compound, symmetry, method, mean atomic volume [Å³/atom]
SrBaPb2S6, I-42m, PET-OMAD-S (machine-learned potential), 28
GeSiO4, Cmmm, CHGNet 0.3.0 (machine-learned potential), 9